PBEsol predicts that Si8C5Ge3 (Cm) (-2.4% uniaxial strain along [001]) has a volume of 13.5 Å³/atom.